Simulation summary

gaseous FeF3 was studied in PBE0-D3(BJ), where its interatomic distance between the central iron atom and the fluorine atom of the ligand equals 1.749 Å, its IAO charge on the central Fe equals 1.94 e and its Bader charge of the central Fe atom equals 1.98 e.
gaseous FeF3⁻ (quintet, anion of: iron trifluoride) was studied in ωB97X-D3(BJ), where its Fe–F interatomic distance (central atom to ligand) equals 1.860 Å and its F–Fe–F angle equals 120 °.